Calculated properties

MgCd3Pd6Si2 [R3m] | optB88-vdW | average DOS within approximately ±0.4 eV of the Fermi level: 0.288 states/eV per atom
Pd9CdIn2 intermetallic [P-3m1] | r2SCAN meta-GGA | average DOS within approximately ±0.4 eV of the Fermi level: 0.781 states/eV per atom | maximum zone-centre vibrational frequency of the computational cell: 196.5 cm^-1 | formation energy referenced to the Pm-3m phases of Pd3In and Pd3Cd: 0.189 meV atom⁻¹
NbRu2Pt [C2/m] | WC | average DOS within approximately ±0.4 eV of the Fermi level: 0.744 states/eV per atom
Zr7NbPd2 intermetallic [Amm2] | WC | average DOS within approximately ±0.4 eV of the Fermi level: 1.140 states/eV per atom
Ti3AlN [P4/mbm], on the lattice of Ti3GaN | HSE06 hybrid DFT | average DOS within approximately ±0.4 eV of the Fermi level: 0.536 states/eV per atom
ZrTa2Rh9 intermetallic [P-3m1], +1% strain applied along the [11-20] axis | HSE03 | average DOS within approximately ±0.4 eV of the Fermi level: 0.460 states/eV per atom | E_strained − E_unstrained: 1.795 meV atom⁻¹ | axial stress under uniaxial loading (tensile positive): 3.989 GPa
InGaSb [P63/mmc] | r2SCAN meta-GGA | average DOS within approximately ±0.4 eV of the Fermi level: 0.353 states/eV per atom | maximum zone-centre vibrational frequency of the computational cell: 113.2 cm^-1
Nb8Ni3Ru intermetallic [C2/m] | HSE06 hybrid DFT | average DOS within approximately ±0.4 eV of the Fermi level: 0.728 states/eV per atom
B2 ZrRu | AM05 | average DOS within approximately ±0.4 eV of the Fermi level: 0.387 states/eV per atom
Ti2AgAl8 intermetallic [P4/mmm] | vdW-DF3-opt2 | average DOS within approximately ±0.4 eV of the Fermi level: 0.412 states/eV per atom
Mg2Sc4Pd3Zn3 intermetallic [Imm2] | HISS | average DOS within approximately ±0.4 eV of the Fermi level: 0.432 states/eV per atom
ordered Cs2Cd0.5Hg0.5Br [Amm2] | r2SCAN meta-GGA | average DOS within approximately ±0.4 eV of the Fermi level: 0.409 states/eV per atom | maximum zone-centre vibrational frequency of the computational cell: 101.2 cm^-1 | formation energy referenced to the Cmcm phases of Cs2HgBr and Cs2CdBr: -1.044 meV atom⁻¹